DD-PBE0 on HSE06 geometries gives the complex formed by lanthanum incorporated on the hafnium sublattice and sulfur incorporated on the oxygen sublattice (La_Hf–S_O) in monoclinic hafnium oxide (P2₁/c) (charge 0, spin 1/2, on the O site with 3 Hf at a mean 2.08 Å, about C1 symmetry, nucleus: Hf with 6 O at 2.05 to 2.20 Å and 1 S at 2.49 Å, 2.49 Å from the atom with the most spin) (remark: this charge is never the stable one) a net spin on the atom (in its Voronoi cell) of 0.002 electrons.
DD-PBE0 on HSE06 geometries predicts that gold incorporated on the silicon sublattice (Au_Si) in 4H-silicon carbide (4H polytype, charge +1, spin 1, on the hexagonal site of Si, about Cs symmetry, nucleus: Au with 4 C at 2.09 to 2.14 Å, part of the defect, 2.14 Å from the atom with the most spin) (remark: the ground state is unsure) has a net spin on the atom (in its Voronoi cell) of 0.381 electrons.
DD-PBE0 on HSE06 geometries predicts that Os on Si's site in β-Si3N4 (P63/m) (charge +2, spin 1, about Cs symmetry, nucleus: Si with 4 N at 1.70 to 1.78 Å, 2.96 Å from the atom with the most spin) (remark: the ground state is unsure) has a net spin on the atom (in its Voronoi cell) of 0.011 electrons.
DFT-HSE06 gives antimony incorporated on the lanthanum sublattice (Sb_La) in A-lanthanum oxide (charge +1, spin 1/2, about C3v symmetry, nucleus: La with 7 O at 2.38 to 2.78 Å, 5.3 Å from the atom with the most spin, mean of 3 alike) (remark: this charge is never the stable one) a net spin on the atom (in its Voronoi cell) of 0.000 electrons.
DFT-HSE06 gives cobalt incorporated on the boron sublattice (Co_B) in boron nitride (BN) (F-43m) (charge +1, spin 1/2, about Cs symmetry, nucleus: Co with 4 N at 1.74 to 1.75 Å, part of the defect and with the most spin) a net spin on the atom (in its Voronoi cell) of 0.850 electrons, a net s spin on the atom (in its PAW sphere) of 0.003 electrons, a net p spin on the atom (in its PAW sphere) of 0.071 electrons and a net d spin on the atom (in its PAW sphere) of 0.760 electrons.
DFT-HSE06 gives F on O's site next to Y on Zr's site in monoclinic ZrO2 (P21/c) (charge -1, spin 1/2, on the O site with 3 Zr at a mean 2.09 Å, about C1 symmetry, nucleus: Zr with 7 O at 2.08 to 2.26 Å, 3.24 Å from the atom with the most spin) a net spin on the atom (in its Voronoi cell) of 0.167 electrons, a net s spin on the atom (in its PAW sphere) of 0.012 electrons, a net p spin on the atom (in its PAW sphere) of 0.001 electrons, a net d spin on the atom (in its PAW sphere) of 0.116 electrons and a net f spin on the atom (in its PAW sphere) of 0.001 electrons.
PBEsol on HSE06 geometries gives Ir on In's site in bixbyite In2O3 (Ia-3) (charge +1, spin 1/2, on the In site with 6 O at a mean 2.18 Å, about Ci symmetry, nucleus: Ir with 6 O at 2.00 to 2.06 Å, part of the defect and with the most spin) a net spin on the atom (in its Voronoi cell) of 0.617 electrons.
DFT-HSE06 predicts that Fe on Ge's site in diamond-cubic Ge (Fd-3m) (at the measured lattice, charge -2, spin 2, about D2d symmetry, nucleus: Ge with 4 Ge at 2.43 to 2.46 Å, 4.01 Å from the atom with the most spin, mean of 4 alike) has a net spin on the atom (in its Voronoi cell) of 0.007 electrons, a net s spin on the atom (in its PAW sphere) of 0.002 electrons and a net p spin on the atom (in its PAW sphere) of 0.002 electrons.
DFT-HSE06 gives the complex formed by magnesium incorporated on the aluminum sublattice and yttrium incorporated on the aluminum sublattice (Mg_Al–Y_Al) in alpha-alumina (R-3c) (charge 0, spin 1/2, about C1 symmetry, nucleus: Y with 8 O at 2.07 to 3.05 Å, part of the defect, 4.12 Å from the atom with the most spin) a net spin on the atom (in its Voronoi cell) of 0.012 electrons, a net s spin on the atom (in its PAW sphere) of 0.002 electrons, a net p spin on the atom (in its PAW sphere) of 0.020 electrons, a net d spin on the atom (in its PAW sphere) of 0.013 electrons and a net f spin on the atom (in its PAW sphere) of 0.004 electrons.
PBEsol on HSE06 geometries gives the complex formed by nitrogen on a lattice site and selenium on a lattice site (N_Si–Se_Si) in diamond cubic silicon (charge 0, spin 1/2, about C3v symmetry, nucleus: Si with 4 Si at 2.35 to 2.37 Å, 3.75 Å from the atom with the most spin, mean of 6 alike) (remark: the cell is far too small for this state; sensitive to the k-mesh) a net spin on the atom (in its Voronoi cell) of 0.010 electrons.
PBEsol on HSE06 geometries gives tin incorporated on the yttrium sublattice (Sn_Y) in bixbyite yttrium oxide (charge -2, spin 1/2, on the Y site with 6 O at a mean 2.28 Å, about C3 symmetry, nucleus: Y with 6 O at 2.25 to 2.32 Å, 5.9 Å from the atom with the most spin, mean of 3 alike) (remark: this charge is never the stable one) a net spin on the atom (in its Voronoi cell) of 0.001 electrons.
r²SCAN on HSE06 geometries gives Ir on Ti's site in rutile TiO2 (P42/mnm) (charge +3, spin 1, about D2h symmetry, nucleus: Ti with 6 O at 1.84 to 2.10 Å, 3.08 Å from the atom with the most spin, mean of 2 alike) (remark: the ground state is unsure) a net spin on the atom (in its Voronoi cell) of 0.006 electrons.
r²SCAN on HSE06 geometries gives the complex formed by oxygen incorporated on the phosphorus sublattice and silicon incorporated on the indium sublattice (O_P–Si_In) in zinc blende indium phosphide (F-43m) (charge +1, spin 1/2, about Cs symmetry, nucleus: Si with 1 O at 1.62 Å and 3 P at 2.30 to 2.37 Å, part of the defect, 4.22 Å from the atom with the most spin) (remark: this charge is never the stable one) a net spin on the atom (in its Voronoi cell) of 0.013 electrons.
r²SCAN on HSE06 geometries gives tin incorporated on the phosphorus sublattice (Sn_P) in cubic gallium phosphide (charge +1, spin 1, about C3v symmetry, nucleus: Sn with 4 Ga at 2.53 to 2.65 Å, part of the defect and with the most spin) (remark: the ground state is unsure) a net spin on the atom (in its Voronoi cell) of 0.508 electrons.
DFT-HSE06 predicts that the complex formed by magnesium incorporated on the hafnium sublattice and nitrogen incorporated on the oxygen sublattice (Mg_Hf–N_O) in HZO (HfZrO₄) (Pc) (polar orthorhombic phase, Hf and Zr in alternate (001) planes, charge +2, spin 1/2, on the O site with 2 Hf and 1 Zr at a mean 2.11 Å, about C1 symmetry, nucleus: Hf with 6 O at 2.06 to 2.24 Å and 1 N at 2.31 Å, 2.31 Å from the atom with the most spin) has a net spin on the atom (in its Voronoi cell) of 0.004 electrons and a net d spin on the atom (in its PAW sphere) of 0.004 electrons.
r²SCAN on HSE06 geometries predicts that nickel incorporated on the silicon sublattice (Ni_Si) in disilicon dinitride oxide (Si₂N₂O) (Cmc2₁) (charge -2, spin 1, about C1 symmetry, nucleus: Ni with 1 O at 1.88 Å and 3 N at 1.93 to 1.96 Å, part of the defect and with the most spin) has a net spin on the atom (in its Voronoi cell) of 1.663 electrons.